Calculated properties

A (110)-oriented surface of α-PbO2-type magnesium fluoride was studied in r²SCAN, where its VBM depth below vacuum equals 9.03 eV.
MoYO3 in Pnma, no. 62 was studied in r2SCAN+U, where its D_calc equals 6.25 g/cc and its energy relative to competing phases equals -11 meV/atom.
Al2Sr3P4 in C2/c, no. 15 was studied in r²SCAN, where its shear modulus of elasticity equals 33 GPa and its Young's modulus equals 83 GPa.
Within r2SCAN+U ΔSCF, scaled to measurement, Al2Ca3P4 in C2/c, no. 15 is found to have an estimated position of the lowest-energy 4f–5d absorption of trivalent cerium of 1.82 eV.
Within r2SCAN+DMFT on the frontier bands at 1200 K, paramagnetic, yavapaiite-type BaMoP2O8 (bands: r2scan, kelvin: 1200) is found to have a paramagnetic gap from DMFT on the frontier bands of 3.2 eV and a persistent local magnetic moment along one axis in the paramagnetic state (frontier-band DMFT) of 2 μB.
Mg2HfIn3 in Cmmm was studied in r²SCAN, where its D_calc equals 7.36 g/cc, its energy relative to competing phases equals 8 meV/atom, its cohesive energy equals 3.02 eV per atom and its density of states at the Fermi energy equals 0.31 per eV per atom.
Within r²SCAN, a (211)-oriented surface of Pd3KO4 in Pm-3n, no. 223 is found to have a DFT-r2SCAN adsorption energy of atomic hydrogen of -1.68 eV.
SnCu2SeS2 in Imm2, no. 44 was studied in r2SCAN+rVV10, from the elastic constants, where its longitudinal sound velocity v_l (polycrystalline average) equals 4.61 km s⁻¹, its polycrystalline shear wave velocity v_s equals 2.31 km s⁻¹ and its Θ_D (elastic) equals 277 K.
Within the study of a magnetic slab (r2SCAN), Co2MnGe in Fm-3m is found to have a surface enhancement of the magnetic moment of the most magnetic element of 0.45 μB.
Within r²SCAN, Y2ThIr in Pnma is found to have a shear modulus of elasticity of 27 GPa and a Young's modulus of 70 GPa.
Within r2SCAN+U, FeDy2AsO7 in Imma, no. 74 (remark: 4f moments left out) is found to have a magnetic moment of 0.00 μ_B/atom.
Within r²SCAN, CaRu6P4 in P-6m2 is found to have a ΔE_f of -0.71 eV per atom.